{"compound": "4H-carborundum", "system": "pair made of the H interstitial and a P dopant on a C site (H_i–P_C), 4H polytype, charge 0, Cs symmetry, local vibrational mode: the highest of 3, mainly a stretch of Si-H", "method": "r²SCAN", "isotope shift of the harmonic wavenumber (D in place of the defect's H) [cm-1]": -572.4, "harmonic H/D wavenumber ratio (D in place of the defect's H)": 1.398}